Calculated properties

At the r2SCAN level, Ga6AuAc [P4/mmm] shows a zz component of the Au electric-field-gradient tensor in its principal axis system of 3.24 ×10²¹ V/m², a ηQ(Au) of 0.00, a magnitude of the Au quadrupole coupling constant of 42.9 MHz and a highest Au NQR frequency of 21.4 MHz.

At the r2SCAN level, Ir2RhYB [P4/mmm] shows a zz component of the Rh electric-field-gradient tensor in its principal axis system of -0.85 ×10²¹ V/m², a zz component of the Ir electric-field-gradient tensor in its principal axis system of -14.8 ×10²¹ V/m² and a ηQ(Ir) of 0.35.

According to r2SCAN, Y3Rh2Ir [P-3m1] has a zz component of the Ir electric-field-gradient tensor in its principal axis system of 0.44 ×10²¹ V/m², a ηQ(Ir) of 0.00, a magnitude of the Ir quadrupole coupling constant of 8.70 MHz and a highest Ir NQR frequency of 4.35 MHz.

At the r²SCAN+rVV10 level, AuY4Te2Se [P2/m] shows a zz component of the Au electric-field-gradient tensor in its principal axis system of 26.7 ×10²¹ V/m², a ηQ(Au) of 0.93, a magnitude of the Au quadrupole coupling constant of 353 MHz and a highest Au NQR frequency of 200 MHz.

At the r2SCAN level, Sn2PdIrLa [P4/nmm] shows a zz component of the Ir electric-field-gradient tensor in its principal axis system of 0.24 ×10²¹ V/m² and a ηQ(Ir) of 0.00.

At the r2SCAN level, IrK5O6 [C2/m] shows a zz component of the Ir electric-field-gradient tensor in its principal axis system of -21.3 ×10²¹ V/m², a ηQ(Ir) of 0.17, a magnitude of the Ir quadrupole coupling constant of 420 MHz and a highest Ir NQR frequency of 211 MHz.

At the r2SCAN level, Sc11Pt4Ga9 [Cmmm] shows a zz component of the Pt electric-field-gradient tensor in its principal axis system of 31.2 ×10²¹ V/m² and a ηQ(Pt) of 0.69.

According to r2SCAN, Pt2FeMn [P4/mmm] has a zz component of the Pt electric-field-gradient tensor in its principal axis system of 12.1 ×10²¹ V/m² and a ηQ(Pt) of 0.09.